First-principles data

Task: estimate the r²SCAN result for the W-Ni-Rh compound WNi3Rh4 (Pmma).
Answer: ρλ product along the least favorable axis 12.5 ×10⁻¹⁶ Ω m² and spin polarization P of the electric current 1 %